DFT results

## a-InGaZnO<sub>4</sub> at a low density of 5.53 g/cm³, O atom (bonded to 2 In and 1 Zn; 2.87 Å from the defect) at an O vacancy holding one H (charge +1; as H on metal; the missing O was bonded to 2 In and 1 Ga; nearest metals In at 2.0 Å, In at 2.2 Å, Ga at 2.9 Å, Ga at 3.1 Å and Zn at 3.2 Å)
r²SCAN results
remark: such values missed their lab check; a learned potential made the glass
electric quadrupole coupling constant C_Q of the O-17 nucleus: 5.75 MHz
η (EFG): 0.25

## alpha-quartz SiO<sub>2</sub> (No. 154), H<sub>i</sub>-Hf<sub>Si</sub>, charge -1, C1 symmetry, local vibrational mode: the highest of 4, mainly a stretch of Hf-H
RPBE at r2SCAN's lattice results
harmonic vibrational frequency (72-site supercell, single k-point): 1631 cm-1